When brittle cleavage along a (100) sheet of Rh solutes occupying Cu lattice sites in cubic Cu (copper) in Fm3̄m, no. 225 (3.92 Rh per nm² or 1 per 4 primitive cells of the plane, neutral cell, cut between atomic planes 1.79 Å apart, with Rh in the crystal before cleaving) is calculated with DFT-r2SCAN (remark: estimated from the stress that remains), the dilation normal to the plane of the sheet is 0.08 Å.